DFT results

B2GP-PLYP-D3(BJ)//ωB97X-D3(BJ) run on the gas-phase dissociative ionization e⁻ + BH2(SMe) → BH(SMe)⁺ + H + 2 e⁻ (remark: not checked against measurements) finished: thermochemical onset at 0 K = 11.42 eV
HSE06 (relaxed in HSE06) run on O₂_i molecule in a-In-Ga-Zn-O at an In:Ga:Zn atomic ratio of 2:1:1, sites beside voids, averaged (remark: a learned potential made the glass; not checked against measurements, and a related check on crystals missed) finished: effective U of the defect = 0.13 eV
LAK on r2SCAN geometries run on amorphous In-Ga mixed oxide with a molar In-to-Ga ratio of 3:1, O atom (bonded to 2 In and 1 Ga; 2.58 Å from the defect) at an O vacancy (charge +2; the missing O was bonded to 2 In and 2 Ga; nearest metals In at 2.2 Å, Ga at 2.4 Å, In at 2.5 Å, Ga at 2.6 Å and Ga at 3.4 Å) (remark: such values missed their lab check; a learned potential made the glass; includes a lasting rearrangement of the glass) finished: ¹⁷O quadrupole coupling constant (C_Q) = 4.76 MHz
PBE0-D3(BJ)//ωB97X-D3(BJ) run on gas-phase ion-pair formation e⁻ + PtCp(OH) → Pt(OH)⁻ + Cp⁺ + e⁻ (remark: not checked against measurements) finished: thermochemical onset at 0 K = 9.89 eV
HSE run on α-Al₂O₃, Zn_Al, charge 0, spin 1/2, about C1 symmetry, nucleus: O with 3 Al at 1.85 to 1.94 Å and 1 Zn at 2.11 Å, 2.6 Å from the atom with the most spin finished: principal component of A(¹⁷O) with the smallest absolute value = 4.15 MHz, oxygen-17 hyperfine interaction tensor eigenvalue with the middle absolute value = 4.23 MHz, largest-magnitude principal value of the ¹⁷O hyperfine tensor = -43.4 MHz, core correction A1c to the ¹⁷O Fermi-contact hyperfine coupling = 13.0 MHz
r2SCAN ΔSCF on r2SCAN+rVV10 geometries run on a-InGaZnO₄ (6.9 OH/nm²), surface Ga atom (bonded to 4 O, and to N of the adsorbate; 1.0 Å below the adsorbate-free surface's top heavy atom) beside the adsorbed product of the step O-H* + Hf(NMe2)4 → O-Hf(NMe2)3* + HNMe2, surface coverage 0.86 nm⁻² (remark: its lab check passed, but had no case like this; one small patch, and a learned potential made the glass; the surface is metastable, as it has a lower form; its calibration, in a metal, may not carry over; the product may have lower forms) finished: BE(Ga 2p3/2) relative to E_vac of the surface prior to adsorption (single-line experimental calibration) = 1121.86 eV
ωB97X-D3(BJ) run on gaseous W(SiMe3)F5, name: pentafluoro(trimethylsilyl)tungsten finished: net atomic charge of tungsten in the Hirshfeld scheme = 0.79 e, Hirshfeld charge on the trimethylsilyl ligand = 0.15 e, least positive fluorine partial atomic charge (Hirshfeld) = -0.20 e, maximum F partial atomic charge (Hirshfeld) = -0.18 e
r2SCAN on r2SCAN+rVV10 geometries run on slab model of the tetragonal Hf₀.₅Zr₀.₅O₂ (110) surface (P42/nmc, free-standing, 6 cation layers), hkl relative to a 3.6 Å × 3.6 Å × 5.2 Å cell, alternating Hf and Zr cation planes, each surface covered with 2 H₂O per 26 Å² cell (remark: the same calculation in r2SCAN+rVV10 missed its lab check; it may have no barrier to the lower form; only metastable) finished: surface energy (mean of both faces, relative to the crystal and free H2O at 0 K) = -0.27 J m-2, mean H₂O uptake energy per molecule, relative to the adsorbate-free film (negative if downhill) = -1.793 eV
transition-state theory on rev-vdW-DF2//r2SCAN+rVV10 run on TiN(100) (clean surface), MoO2Cl2 adsorbed on a full inhibitor layer of butyltrihydroxysilane (bound by Si(nBu)(OH)3 → SiC4H11O3* + ½ H2; 5.6 per nm²), less one molecule per cell,, surface cell area 1.78 nm², p = 10 Pa (remark: not checked against measurements; it binds more strongly between the inhibitors; with estimated vibrations) finished: log10 θ_mol,eq (fractional, non-reactive) at 400 °C = -9.7
HSE run on low quartz (SiO₂), Al_Si–B_Si complex, charge -1, spin 1/2, about C1 symmetry, nucleus: O with 1 B at 1.44 Å and 1 Si at 1.60 Å, 2.3 Å from the atom with the most spin (remark: HSE06, which gave the structure, may spread the hole too far) finished: principal component of A(¹⁷O) with the smallest absolute value = -7.13 MHz, oxygen-17 hyperfine interaction tensor eigenvalue with the middle absolute value = -7.54 MHz, largest-magnitude principal value of the ¹⁷O hyperfine tensor = -48.5 MHz, core correction A1c to the ¹⁷O Fermi-contact hyperfine coupling = 11.0 MHz
ωB97X-D3(BJ) run on gas-phase ligand exchange between BCl₃ and AlH(CH₃)₂ to form BHCl₂ and Al(CH₃)₂Cl finished: B-H bond length in the first product (bond formed by the reaction) = 1.19 angstrom, MBO of the newly formed B–H bond in product 1 = 0.98, net atomic charge of B in the first product by Hirshfeld partitioning = 0.16 e, newly formed Al–Cl bond distance in product 2 = 2.11 angstrom, Mayer bond index for the Al-Cl bond formed in the second product = 1.14, Hirshfeld atomic charge of Al in the second reaction product = 0.58 e
scalar-relativistic r2SCAN run on isolated system of one neutral oxygen atom and one neutral chlorine atom, energetically lowest electronic state obtained finished: E(HOMO) at a distance of 0.8 Å = -3.61 eV, E(HOMO) at a distance of 0.9 Å = -3.79 eV, E(HOMO) at a distance of 1 Å = -4.14 eV, E(HOMO) at a distance of 1.1 Å = -4.58 eV, E(HOMO) at a distance of 1.2 Å = -5.05 eV, E(HOMO) at a distance of 1.3 Å = -5.50 eV
r2SCAN+rVV10 run on initially bare NiAl(110), after adsorbing 26.0 O per nm², 0.92 nm² cell (remark: a rebuilt layer, which a real surface needn't reach) finished: average Bader charge, before surface modification, on surface Al atoms that receive 4 added O = 1.51 e, ⟨q_Bader⟩ after modification, surface Al coordinated by 4 added O = 2.57 e
r2SCAN+rVV10//rev-vdW-DF2 run on the reaction tmm* → CH2C(CH)CH2* + H* on Al-terminated RuAl(100), tmm: trimethylenemethane (remark: the same calculation in rev-vdW-DF2 missed its lab check) finished: energy barrier for the surface reaction from the adsorbed initial state = 1.58 eV
PBE0-D3(BJ)/SMD//B3LYP-D4 run on F⁻-promoted Si–O bond hydrolysis of the SiO₂ cluster model Si(OSiH₃)F₂-OSiH₃ in water, 3 additional explicit water molecules, 1 M etchant, associative mechanism (remark: this method missed its lab check) finished: Gibbs free energy of the reactant complex relative to the separated reactants at 25 °C = 25.0 kJ mol⁻¹, G(TS1) − G(separated reactants) for Si–O formation at 25 °C = 48.2 kJ mol⁻¹, ΔG of the first intermediate (adduct) vs. separated reactants at 25 °C = 6.9 kJ mol⁻¹, relative Gibbs energy of TS2 (hydrogen transfer, 25 °C, separated reactants as zero) = 25.3 kJ mol⁻¹, ΔG(separated reactants → adduct Int2) at 25 °C = 12.1 kJ mol⁻¹, ΔG(TS3, Si–O cleavage + H transfer) vs. separated reactants at 25 °C = 44.2 kJ mol⁻¹
r2SCAN+rVV10//rev-vdW-DF2 run on CH₃NH₂* decomposition to CH₂NH₂* + H* over Mo/N-terminated β-Mo₂N(001) (remark: the same calculation in rev-vdW-DF2 missed its lab check) finished: energy barrier for the surface reaction from the adsorbed initial state = 0.86 eV, Ea,app (from the gas-phase reactant) = -0.71 eV
ωB97M-V/SMD//B3LYP-D4 run on the aqueous cleavage of the Ge-S bond of GeH2(OH)-SGeH3 (a cluster model of GeS2) by H3PO4, 3 further explicit waters, etchant at 1 mol/L, direct path with no adduct (remark: this method missed its lab check) finished: Gibbs free energy of activation ΔG‡ at 25 °C for the greatest climb from the reactants or any previously reached minimum = 86.2 kJ mol⁻¹, log10(k_Eyring/s⁻¹) per bond at 25 °C with 1 mol/L etchant = -2.3, Eyring log(k2/M⁻¹ s⁻¹) per bond at 25 °C and infinite dilution = -2.3
B2GP-PLYP-D3(BJ)//ωB97X-D3(BJ) run on gas-phase ion-pair formation e⁻ + Te(iPr)2 → Te(iPr)⁻ + iPr⁺ + e⁻ (remark: not checked against measurements) finished: thermochemical onset at 0 K = 7.66 eV
r²SCAN run on cubic diamond (C), Hf_C, spin magnetic moments of 1 and 0 μB in charge states +1 and 0, respectively (remark: the carrier changes its orbital on the way; such barriers missed their lab check, and real ones can be far lower) finished: non-radiative hole-capture barrier by Marcus theory, starting from charge state 0 = 0.01 eV
ωB97M(2)//PBE0-D3(BJ) run on gas-phase reaction W(OtBu)6 → W(OH)(OtBu)5 + Me2C=CH2 (remark: not checked against measurements) finished: 298 K reaction enthalpy = 61.0 kJ mol⁻¹
a collision-limit estimate on ωB97M-V//PBE0-D3(BJ) run on gas-phase reaction MnCp(CO)2(PH3) → MnCp(CO)2 + PH3 (remark: not checked against measurements; unsure, as CCSD(T) disagrees; a ground state's spin is unsure) finished: common logarithm of an upper bound on the high-pressure-limit rate constant in s⁻¹ at 200 °C = 4.2, common logarithm of an upper bound on the high-pressure-limit rate constant in s⁻¹ at 300 °C = 6.7, common logarithm of an upper bound on the high-pressure-limit rate constant in s⁻¹ at 400 °C = 8.5
r2SCAN-D4//ωB97X-D3(BJ) run on gas-phase dissociative ionization e⁻ + HfCp(NMe2)2 → Hf(NMe2)2 + Cp⁺ + 2 e⁻ (remark: not checked against measurements) finished: thermochemical onset at 0 K = 12.59 eV
r²SCAN run on amorphous Ga-Zn mixed oxide with a molar Ga-to-Zn ratio of 1:2, O atom (bonded to 1 Ga and 3 Zn; 3.85 Å from the defect) at interstitial H (charge -1; as H on metal; nearest metals Zn at 1.7 Å, Zn at 1.7 Å, Zn at 2.6 Å, Ga at 2.6 Å and Zn at 3.4 Å) (remark: not checked against measurements; a learned potential made the glass; usually not the lowest form at this charge; without the cell's charged background, about 0.2 eV higher per unit of positive charge; with the core hole its sign may differ) finished: ΔEB(O 1s, initial state) with respect to the pristine-film O average = 0.38 eV, initial-state O 1s core-level binding energy shift relative to the same atom in the defect-free structure = -0.12 eV
HSE run on threefold-coordinated Si atom bonded to two Ge and one O close to the interface between a HfO₂/SiO₂ bilayer and Si₀.₇₅Ge₀.₂₅(001) epitaxially strained to Si, 0.4 Å into the Si0.75Ge0.25 from interface 4, the lower (001) face of Si0.75Ge0.25 against SiO2, total charge 0, reaction: Si-H + H′2 → Si-H′ + HH′ (remark: one path at one site in one model; the reactants have a lower arrangement; this method missed its lab check) finished: EIS − [E(neutral passivated site) + E(H₂, gas)] = 0.52 eV